DFT results

SeS (P4/mmm) by PET-OMat-S (machine-learned potential) → average volume per atom 20.1 A^3/atom
LaNiBN (#129), Cu-for-Ni substitution (Cu(Ni)), 1 in every 8 substituted by DFT (LDA) → length of lattice vector a 3.708 Å, c 7.236 Å, doped-site bond distance d_avg, averaged over the 4 nearest neighbours 2.146 Å, change in average atomic volume 0.491 %